Formula & Space group & Case & Functional & Result \\
\hline
Cu2MgSiS4 & Pmn21 & (010) surface & the study of adsorption in HSE06+D4 (starting from r²SCAN's structures) & energy change on oxygen adsorption using the HSE06 hybrid functional with Grimme's D4 dispersion 1.82 eV; energy change on sulfur adsorption using the HSE06 hybrid functional with Grimme's D4 dispersion 1.13 eV; E_ads(O) − E_ads(S) (HSE06+D4) 0.684 eV \\
ScTaN2 & P63/mmc & (10-10) surface & the study of adsorption in HSE06+D4 (starting from r²SCAN's structures) & energy change on oxygen adsorption using the HSE06 hybrid functional with Grimme's D4 dispersion -2.75 eV \\
zinc-blende MgSe & F-43m & (110) surface & the study of adsorption in HSE06+D4 (starting from r²SCAN's structures) & energy change on oxygen adsorption using the HSE06 hybrid functional with Grimme's D4 dispersion 1.49 eV; energy change on sulfur adsorption using the HSE06 hybrid functional with Grimme's D4 dispersion 0.51 eV; E_ads(O) − E_ads(S) (HSE06+D4) 0.983 eV \\
Bi2CoHf4 & #140 & (1 1 0) facet & the study of adsorption in HSE06+D4 (starting from r²SCAN's structures) & energy change on oxygen adsorption using the HSE06 hybrid functional with Grimme's D4 dispersion -2.99 eV \\
Heusler Ni2ZrGa & Fm-3m & (110) surface & the study of adsorption in HSE06+D4 (starting from r²SCAN's structures) & energy change on oxygen adsorption using the HSE06 hybrid functional with Grimme's D4 dispersion -2.13 eV; energy change on nitrogen adsorption using the HSE06 hybrid functional with Grimme's D4 dispersion -2.11 eV; E_ads(N) − E_ads(O) (HSE06+D4) 0.02 eV \\
BeP2 & C2/c & (11-1) surface & the study of adsorption in HSE06+D4 (starting from r²SCAN's structures) & energy change on oxygen adsorption using the HSE06 hybrid functional with Grimme's D4 dispersion -0.38 eV; energy change on sulfur adsorption using the HSE06 hybrid functional with Grimme's D4 dispersion -0.28 eV; E_ads(O) − E_ads(S) (HSE06+D4) -0.093 eV \\
V3B4 & Immm & (112) surface & the study of adsorption in HSE06+D4 (starting from r²SCAN's structures) & energy change on oxygen adsorption using the HSE06 hybrid functional with Grimme's D4 dispersion -1.41 eV \\
BiS3Y & #11 & (0 0 1) facet & the study of adsorption in HSE06+D4 (starting from r²SCAN+rVV10's structures) & energy change on oxygen adsorption using the HSE06 hybrid functional with Grimme's D4 dispersion 1.47 eV; energy change on sulfur adsorption using the HSE06 hybrid functional with Grimme's D4 dispersion 0.80 eV; E_ads(O) − E_ads(S) (HSE06+D4) 0.67 eV \\